compound & symmetry & theory & real part of the dielectric function at 633 nm & imaginary part of the dielectric constant at a wavelength of 633 nm \\
\hline
orthorhombic Sc2Ni3Al5 & Cmc2_1, orthorhombic & DFT (r2SCAN) & -0.57 & 20 \\